First-principles data

According to DFT-r2SCAN, orthorhombic perovskite BaTiO3 (face: (1 0 0)) has a ΔG_O* − ΔG_OH* of 2.37 eV and an OH adsorption free energy of 0.98 eV. At the DFT-r2SCAN level, SrCaYRuO6 in P21, No. 4 (face: (0 0 1)) shows a ΔG_O* − ΔG_OH* of 1.22 eV and an OH adsorption free energy of 1.03 eV.